PET-OMat-S (machine-learned potential) predicts that BaCaIrGa [R3m] has a minimum optical phonon frequency ω_min at the Γ point (imaginary modes negative) of 57.77 cm⁻¹. DFT-PBEsol predicts that CaLa₂Pd [Pnma] has a minimum optical phonon frequency ω_min at the Γ point (imaginary modes negative) of 33.37 cm⁻¹. PET-OMat-S (machine-learned potential) gives Rb₂HgGeSe₄ [I-4] a minimum optical phonon frequency ω_min at the Γ point (imaginary modes negative) of 20.82 cm⁻¹. MACE-MPA-0 (machine-learned potential) gives Sr₃Al₂Sn₄ [C2/m] a minimum optical phonon frequency ω_min at the Γ point (imaginary modes negative) of 36.39 cm⁻¹. DFT-PBEsol gives Ti₂CuAl₄ [R3m] a minimum optical phonon frequency ω_min at the Γ point (imaginary modes negative) of 41.29 cm⁻¹. DFT-PBEsol predicts that FeCo4Al5 [P4/mmm] has a minimum optical phonon frequency ω_min at the Γ point (imaginary modes negative) of 111.4 cm⁻¹. MACE-MPA-0 (machine-learned potential) gives Ti₂CO [I4₁/amd] a minimum optical phonon frequency ω_min at the Γ point (imaginary modes negative) of 212.4 cm⁻¹. DFT-PBEsol predicts that Ga₂SeTe₂ [Cc] has a minimum optical phonon frequency ω_min at the Γ point (imaginary modes negative) of 36.52 cm⁻¹. PET-OMat-S (machine-learned potential) gives Mn₂ZnC [R-3m] a minimum optical phonon frequency ω_min at the Γ point (imaginary modes negative) of 119.4 cm⁻¹. MACE-MPA-0 (machine-learned potential) predicts that MnMoP₂ [P6₃/mmc] has a minimum optical phonon frequency ω_min at the Γ point (imaginary modes negative) of 117.0 cm⁻¹. DFT-PBEsol predicts that Mg₂Ni₃In [P6₃/mmc] has a minimum optical phonon frequency ω_min at the Γ point (imaginary modes negative) of 75.61 cm⁻¹. DFT-PBEsol predicts that Sc₂In₂GaN₅ [C2/m] has a minimum optical phonon frequency ω_min at the Γ point (imaginary modes negative) of 112.4 cm⁻¹. PET-OMat-S (machine-learned potential) gives K2CaBr4 [C2/m] a minimum optical phonon frequency ω_min at the Γ point (imaginary modes negative) of 40.85 cm⁻¹. EAM (force field) predicts that CoPd₃Ni₃ [R3m] has a minimum optical phonon frequency ω_min at the Γ point (imaginary modes negative) of 43.82 cm⁻¹. MACE-MPA-0+D3(BJ) (machine-learned potential) gives half-Heusler ZrPdGe a minimum optical phonon frequency ω_min at the Γ point (imaginary modes negative) of 183.6 cm⁻¹. SevenNet-l3i5 (machine-learned potential) gives Co₂Pt₃Cu [P4/mmm] a minimum optical phonon frequency ω_min at the Γ point (imaginary modes negative) of 61.52 cm⁻¹. DFT-PBEsol predicts that Ba4PdCuZn2 [P-6m2] has a minimum optical phonon frequency ω_min at the Γ point (imaginary modes negative) of 13.51 cm⁻¹. DFT-PBEsol predicts that Pb4AsI5 [C2/m] has a minimum optical phonon frequency ω_min at the Γ point (imaginary modes negative) of 22.38 cm⁻¹. DFT-PBEsol gives Ti₈Si [I4/mmm] a minimum optical phonon frequency ω_min at the Γ point (imaginary modes negative) of 136.4 cm⁻¹. MACE-MPA-0 (machine-learned potential) predicts that ScPdIn₂ [Cmcm] has a minimum optical phonon frequency ω_min at the Γ point (imaginary modes negative) of 60.41 cm⁻¹. PET-MAD-S 1.6+D3(BJ) (machine-learned potential) gives LaAt₃ [Cmcm] a minimum optical phonon frequency ω_min at the Γ point (imaginary modes negative) of 28.27 cm⁻¹. DFT-PBEsol predicts that V2TiMoO8 [Immm] has a minimum optical phonon frequency ω_min at the Γ point (imaginary modes negative) of -168.9 cm⁻¹. DFT-PBEsol predicts that ScCoTiSi₂ [C2/m] has a minimum optical phonon frequency ω_min at the Γ point (imaginary modes negative) of 146.5 cm⁻¹. PET-MAD-S 1.6+D3(BJ) (machine-learned potential) gives Na₂Li₂PbSb₂ [R-3m] a minimum optical phonon frequency ω_min at the Γ point (imaginary modes negative) of 41.39 cm⁻¹.